Ru(0001), with a full layer of H in fcc hollows, surface Ru atom (bonded to 3 H and 9 Ru, and to Si of the adsorbate; 0.2 Å above the adsorbate-free surface's top heavy atom; one of 2 alike) beside intact adsorbed SiH3, coverage 0.99 per nm²
functional: r2SCAN ΔSCF on r2SCAN+rVV10 geometries
remark: its lab check passed, but had no case like this; a bond of the surface opens
BE(Ru 3d5/2) relative to the Fermi edge with single-line experimental calibration: 280.03 eV
Ru 3d5/2 chemical shift referenced to the substrate's own Ru 3d5/2 line: 0.03 eV
Ru 3d5/2 CLS in the initial-state approximation, relative to the substrate peak: -0.08 eV
Ru 3d5/2 final-state shift vs. the substrate line: 0.11 eV